antiparallel HfS2 bilayer at the midpoint of the sliding path from AbC AcB to AbC BaC, sites lettered from the bottom, anions in capitals; rev-vdW-DF2 (remark: not checked against measurements; sensitive to the choice of valence shells); relative energy ΔE (reference: AbC AcB stacking): 11.74 meV per unit cell; interlayer distance between facing atomic planes: 3.101 Å
gaseous PH2(vinyl), name: vinylphosphine; ωB97M-V//ωB97X-D3(BJ) (remark: not checked against measurements); IP_vert: 9.77 eV; adiabatic ionization energy: 8.70 eV
CH3CH(CH3)OH* → CH3CH(CH3)O* + H* on Ir(111); rev-vdW-DF2; O-H bond length in the transition state (breaking bond): 1.46 Å; imaginary frequency of the transition state (magnitude, rigid slab): 874 cm-1; net Bader charge of the adsorbate at the transition state: -0.14 e; ZPVE correction to the forward barrier height: -0.23 eV
HF2⁻-induced Si–N bond scission at the Si(OH)2-NH unit of the silicon nitride model ring Si(OH)2NH(SiH2NH) in water, 3 further explicit waters, etchant at 1 mol/L, an alternative to the lowest path found, direct path with no adduct; LC-ωPBE-D3(BJ)/SMD//B3LYP-D4 (remark: this method missed its lab check; ωB97M-V's Si-N barriers are far below those from measured etch rates); Gibbs free energy barrier at 25 °C (largest rise from the reactants or any preceding minimum): 47.5 kJ/mol
neodymium-doped zinc blende GaN, 4.17 at.% on the cation sublattice, stress-free, one quasi-random Ga46Nd2N48 cell; r²SCAN+rVV10; mean net Bader charge of Ga: 1.65 e; mean net Bader charge of Nd: 1.88 e; mean net Bader charge of N: -1.65 e
F_i defect in amorphous In-Ga-Zn oxide, cation ratio In:Ga:Zn = 2:1:2, charge -1, as a fluoride ion, with F bonded to Zn at 2.07 Å, In at 2.12 Å, In at 2.48 Å; r²SCAN (remark: a learned potential made the glass); ω_max of the defect (harmonic, host fixed): 424 cm-1; QTAIM charge of that F atom: -0.80 e
θ-tantalum nitride [P-6m2], Sb_Ta; PBEsol (remark: a doubtful electronic state; not checked against measurements); change in defect formation energy at -1.5% volumetric strain under hydrostatic deformation: 155 meV; change in defect formation energy at +1.5% volumetric strain under hydrostatic deformation: -159 meV; strain-induced change in formation energy, (001) biaxial strain of -2%: 141 meV; strain-induced change in formation energy, (001) biaxial strain of +2%: -214 meV; formation energy relative to the unstrained crystal at -1% strain under [100] uniaxial stress: 29 meV; formation energy relative to the unstrained crystal at +1% strain under [100] uniaxial stress: -33 meV
diamond cubic silicon [Fd-3m], (S_Si + N_i) complex, charge +1, atom: S with 3 Si at 2.30 to 2.33 Å, part of the defect; r²SCAN ΔSCF (remark: such values missed their lab check, which had only other elements; one k-point can split like atoms by about 0.3 eV); initial-state component of the S 2p XPS chemical shift, referenced to sulfur substituting for silicon in the 0 charge state: 0.15 eV
LuCoGe2 (lutetium cobalt germanide) [Cmcm], r2SCAN structure, axes a < c < b; PBEsol; ρ₀λ product along a (constant mean free path approximation): 11.0 ×10⁻¹⁶ Ω m²; product of bulk resistivity and electron mean free path for current along b, with constant mean free path: 35.4 ×10⁻¹⁶ Ω m²; ρλ along the c axis at constant λ: 8.61 ×10⁻¹⁶ Ω m²; ρ0λ from the directionally averaged conductivity in the constant-mean-free-path approximation: 12.7 ×10⁻¹⁶ Ω m²
the aqueous conversion of [Zn(H3SiO4)(OH)(H2O)4] (octahedral, singlet, ligand bound by 1 O, protonated at O ×3) to [Zn(H3SiO4)(OH)(H2O)3] (trigonal bipyramidal, singlet, ligand bound by 1 O, protonated at O ×3), balanced by liquid water; ligand, in any protonation state: silicate; PBE0-D3(BJ)/SMD//B3LYP-D4 with no outer waters (remark: not checked against measurements); ΔG°(25 °C): -4.5 kJ/mol
amorphous InGaO_x (In/Ga = 3/1), In atom (bonded to 5 O; 2.50 Å from the defect) at interstitial H (charge +1; as a hydroxyl; nearest metals In at 2.5 Å, In at 2.7 Å, In at 2.7 Å, Ga at 2.8 Å and Ga at 2.9 Å); LAK on r²SCAN geometries (remark: such values missed their lab check, which had only other elements; a learned potential made the glass; includes a lasting rearrangement of the glass); ¹¹⁵In quadrupolar coupling constant C_Q: -268 MHz
first intermediate in the aqueous cleavage of the Si-Si bond of Si(GeH3)2(OH)-SiH3 (a cluster model of SiGe) by OH⁻, 3 further explicit waters, etchant at 1 mol/L, associative path; at this point: adduct; B3LYP-D4/C-PCM; interatomic distance r(Si-Si) for the bond to the departing group: 2.348 Å
dissociation of CHCHCH* into C2H2* and CH* on the Ni/Si-terminated NiSi(111) surface precovered with 13.0 Si atoms per nm², 1.16 nm² cell; rev-vdW-DF2 (remark: this method missed its lab check on clean surfaces' barriers); Ea from the adsorbed reactant: 1.70 eV; reverse Ea relative to isolated adsorbed products: 1.52 eV; TS energy shift, covered minus clean surface, gas-referenced: 0.39 eV
monoclinic ZrO2 [P21/c], Co on Zr's site, net spin 4 μB at charge -1 and 3 μB at charge -2; r²SCAN (remark: the host also self-traps holes; such barriers missed their lab check, and real ones can be far lower); Marcus-theory energy barrier to hole capture, initial charge -2: 0.26 eV
interstitial Hf near the interface of monoclinic HfO2(001) on amorphous SiO2, 1.1 Å into the amorphous SiO2 from interface 2, bonded to 5 O at charge +4, bonded to 6 O at charge -2; HSE06 (remark: one site in one model; a metastable level; includes a wider rearrangement of the stack; the defect moves or rebonds away from this site; this method missed its lab check); CTL (+3/+2) relative to the m-HfO2 VBM: 2.47 eV; (+3/+2) charge-state transition energy measured downward from the bottom of the monoclinic HfO2 conduction band: 3.21 eV; +3/+2 trap level above the valence band edge of amorphous SiO2: 3.08 eV; energy from the +3/+2 transition level up to the amorphous SiO2 CBM: 4.39 eV; CTL (+2/+1) relative to the m-HfO2 VBM: 4.62 eV; (+2/+1) charge-state transition energy measured downward from the bottom of the monoclinic HfO2 conduction band: 1.07 eV
the gas-phase dissociative ionization e⁻ + SiMe(NMe2)3 → Si(NMe2)3⁺ + CH3 + 2 e⁻; PBE0-D3(BJ)//ωB97X-D3(BJ) (remark: not checked against measurements); 0 K thermochemical limit for the reaction: 8.76 eV